ωB97M-V//ωB97X-D3(BJ) run on e + InClI₂ → Cl + InI₂+ + 2e (dissociative ionization, gas phase) (remark: not checked against measurements) finished: reaction threshold energy from thermochemistry at 0 K = 11.03 eV
PBE0-D3(BJ)//ωB97X-D3(BJ) run on the gas-phase dissociative electron attachment e⁻ + GaH2(AsH3) → GaH2⁻ + AsH3 (remark: not checked against measurements) finished: reaction threshold energy from thermochemistry at 0 K = -0.70 eV